Calculated properties

LAK ΔSCF on r2SCAN geometries predicts that a Ga atom (neighbours O at 1.83, 1.86 and 1.87 Å; H at 1.60 Å; nearest metal In at 3.25 Å; 1.6 Å from the defect) at an O vacancy holding one H (charge -1; as H on metal; the missing O was bonded to 2 In, 1 Ga and 1 Zn; nearest metals Zn at 1.8 Å, In at 1.8 Å, Ga at 1.9 Å, In at 2.7 Å and Ga at 3.3 Å) in amorphous InGaZnO4 (cooled at 270 K/ps) (remark: not checked against measurements; a learned potential made the glass; it may ionize in a larger cell; metals trap two of the electrons, and in HSE06 such forms are almost never as stable as charge +1; includes a lasting rearrangement of the glass; without the cell's charged background, about 0.2 eV higher per unit of positive charge) has a Ga 2p core-level binding energy shift relative to the Ga average in the defect-free film of 0.00 eV. harmonic transition-state theory on rev-vdW-DF2 predicts that the reaction Mo((CH3)3CN)2(N(CH3)2)2* → Mo((CH3)3CN)2(N(CH3)2)* + N(CH3)2* on Mo(110) precovered with 3.4 C2H5 per nm² (1.75 nm² cell) (remark: this method missed its lab check on clean surfaces' barriers; the layer rearranges into a higher form than its reference, and a lower one may exist; the barrier may be too high, as the path starts above the reactants' lowest state; may be too fast, as any rise to the separated fragments isn't counted) has a log10(k_f/s⁻¹) at 200 °C of 8.6, a log10(k_f/s⁻¹) at 300 °C of 9.5 and a log10(k_f/s⁻¹) at 400 °C of 10.2. r2SCAN+rVV10 predicts that the band of the bend of OH bonded to two Al (mixed with the rock of CH3 bonded to Si; the 2nd highest in wavenumber of 3 such; 2 modes per cell) at the reacting site after the step O-H* + SiMe3Cl → O-SiMe3* + HCl on hydroxylated α-Al2O3(0001), with 15.3 bridging OH per nm² (1.4 nm² cell) (remark: such values missed their lab check in r2SCAN+rVV10; the product may have lower forms) has an intensity-weighted centroid of the harmonic frequencies of 853 cm-1 and an ω_harm (D in place of H) of 681 cm-1. r2SCAN predicts that a Zn atom (bonded to 5 O at 1.96 to 2.35 Å) in amorphous In-Ga-Zn oxide (In:Ga:Zn = 5:1:3) (defect-free, quenched sample 2) (remark: such values missed their lab check; a learned potential made the glass) has a zinc-67 quadrupolar coupling C_Q of -12.1 MHz and an asymmetry parameter η of the electric field gradient tensor of 0.42. r2SCAN + T-matrix and Boltzmann transport gives Ru on B's site in zinc-blende BP in F-43m (charge +1, no free-carrier scattering, 1e20 defects/cm³) (remark: this method missed its lab check on dopants that give free carriers) a defect contribution to the mean phonon scattering rate at 1.5 THz of 0.40 ns⁻¹, a defect contribution to the mean phonon scattering rate at 2 THz of 1.6 ns⁻¹, a defect contribution to the mean phonon scattering rate at 3 THz of 24 ns⁻¹, a defect contribution to the mean phonon scattering rate at 4 THz of 630 ns⁻¹, a defect contribution to the mean phonon scattering rate at 6 THz of 63 ns⁻¹ and a defect contribution to the mean phonon scattering rate at 8 THz of 110 ns⁻¹. HSE06 ΔSCF on r2SCAN+rVV10 geometries predicts that a surface Cu atom (bonded to O; 1.2 Å below the surface's top heavy atom; one of 4 alike) of bare Cu2O(111) (remark: its lab check passed, but had no case like this; another termination may be more stable; the surface is metastable, as it has a lower form; its calibration, in a metal, may not carry over; less sure for a transition metal in a compound) has a Cu 2p3/2 binding energy (referenced to the vacuum level, calibrated to one measured line) of 937.76 eV. PBEsol predicts that the band of the Si-H stretch of SiH2 bonded to C and Ge (2 modes per cell) at the reacting site after the step SiH3CH3(g) → SiH2CH3* + H* (at the two atoms of one dimer (bare Si and bare Ge)) on clean Si(001)-2×1 (2.4 nm² cell) (remark: the product may have lower forms) has an intensity-weighted centroid of the harmonic frequencies of 2125 cm-1. r2SCAN on r2SCAN+rVV10 geometries predicts that a Cl atom (in Cl3Hf; bonded to Hf, and to Zn of the surface; one of 2 alike) of the adsorbed product of the step O-H* + HfCl4 → O-HfCl3* + HCl on hydroxylated (0001) slab of wurtzite ZnO (bridging OH: 5.6 nm⁻²) (coverage 0.92 per nm²) (remark: the slab has an unscreened polarization field; the product may have lower forms) has an initial-state Bader charge of Cl (no core hole) of -0.67 e, a final-state Bader charge of Cl, including the core-hole charge of 0.04 e, an adsorbate's uptake of Bader electrons in response to core ionisation (overstates the charge transfer) of 0.22 and a range of initial-state Cl 2p3/2 core-level shifts among like atoms (max − min) of 0.08 eV. ωB97M-V//ωB97X-D3(BJ) predicts that gaseous PH(NMe2) (name: (dimethylamido)hydridophosphorus) has a weight of P-centered 3p orbitals in the relaxed anion's excess-electron orbital of 95 % and a root-mean-square orbital radius r_rms of the excess electron (relaxed anion) of 1.8 angstrom. harmonic transition-state theory on RPBE//rev-vdW-DF2 predicts that CH₃C(CH₂)(CH₃)NH₂* → CH₃C(CH₂)₂NH₂* + H* on the Mo/N-terminated β-Mo₂N(001) surface has a log10(k_f/s⁻¹) at 200 °C of 4.1, a log10(k_f/s⁻¹) at 300 °C of 5.5, a log10(k_f/s⁻¹) at 400 °C of 6.6 and a log10(k_rev/s⁻¹) at 300 °C, per site at unit coverages of 4.8. rev-vdW-DF2 gives an adlayer of TiCp on Si-terminated TiSi(210) (axes b < c < a) (1.95 nm² cell) (remark: not checked against measurements) an E_f per adsorbate at 3.6 nm⁻² (average, referenced to Ti(s), CH₄(g) and H₂(g)) of 4.22 eV. r2SCAN-D4//PBE0-D3(BJ) gives the gas-phase reaction IrHCl2 → IrCl + HCl (remark: not checked against measurements; spin-orbit coupling is treated only roughly) a ΔH_298K for the reaction of 270.0 kJ mol⁻¹. r2SCAN+rVV10 gives orthorhombic antipolar HfO₂ (space group No. 61, Pbca) containing cerium on 6.25% of its cation sites (stress-free, one quasi-random Hf30Ce2O64 cell) (remark: not checked against measurements) an energy relative to the polar orthorhombic Pca2_1 phase of -14.9 meV per formula unit. r2SCAN + a Boltzmann size-effect model gives TiRh3 in Pm-3m ((001) top surface, current in that plane and perpendicular to [100], single crystal with fully diffuse surfaces) (remark: not checked against measurements; its bulk resistivity comes from a calculation that missed its lab check) a 295 K resistivity of a 5 nm-thick film of 19.0 uOhm cm, a 295 K resistivity of a 10 nm-thick film of 15.5 uOhm cm and a 295 K resistivity of a 20 nm-thick film of 13.7 uOhm cm. LAK + Boltzmann transport with a constant mean free path gives Al₈Cu₄Y in I4/mmm, No. 139 (r2SCAN structure) (remark: not checked against measurements) an orbital MR (B ⊥ I, Bλ = 100 T nm, three-axis average) of 3.3 %, an orbital MR (B ⊥ I, Bλ = 1000 T nm, three-axis average) of 82 %, a relative resistivity change from orbital motion in a longitudinal magnetic field, averaged over three axes at Bℓ = 100 T nm of 1.5 % and a relative resistivity change from orbital motion in a longitudinal magnetic field, averaged over three axes at Bℓ = 1000 T nm of 22 %. rev-vdW-DF2 predicts that O in place of one N atom 0.8 Å below the N-terminated ε-TaN(10-11) surface has a vertical position of O above the clean surface's outermost atoms of -0.84 angstrom, an O off-centering distance of 0.01 angstrom, a nearest-neighbor O–Ta distance of 2.04 angstrom, a Bader effective charge of O of -1.28 e and a maximum host-atom displacement of 0.08 angstrom.